crystal, space group, method, bulk modulus [GPa]
MnAu₅Ag₂, I4/mmm, SevenNet-0 (machine-learned potential), 108